DFT results

Formula, Space group, System, Functional, Remark, Substitution energy [eV]
CaZn, P63/mmc, "lithium substituting for zinc (site 2 of 2), 1 out of 16", LDA, doubtful: it includes the strain energy of another functional's geometry, 0.61